intermetallic TiCoRuGa in #216 / r2SCAN / modulus of elasticity in shear: 120 GPa / modulus of elasticity: 304 GPa
Ga8SbAs7 in #216 / r2SCAN+rVV10 / modulus of elasticity in shear: 45 GPa / modulus of elasticity: 112 GPa
cubic double perovskite WMgPb2O6 / r2SCAN / formation energy from the elements: -2.08 eV atom⁻¹
IrSbTe in #198 / HSE06 / calculated smallest direct gap: 1.61 eV / calculated electronic band gap Eg with SOC included: 1.22 eV
NaFe2GeN in Cmcm, (100) surface / r2SCAN / surface energy γ: 1.16 J/m²
orthorhombic SiSe2(100) surface / r2SCAN+rVV10 / surface energy γ: 0.13 J/m²
PbB2Se4 in #97 / the Wannier-Mott model (on r2SCAN's masses and permittivity) (remark: by the Wannier-Mott model) / calculated electron–hole binding energy counted in the optical gap E_opt: 0.07 eV
intermetallic Fe3Ni4Ga in #139 / r2SCAN / μ_0M (r2SCAN): 1.43 T / self-consistent anisotropy field Ba at the r2SCAN level: -1.49 T / upper bound on the magnetic energy product calculated self-consistently with r²SCAN: 0 kJ/m³ / magnetic hardness parameter κ (self-consistent r2SCAN): 0.00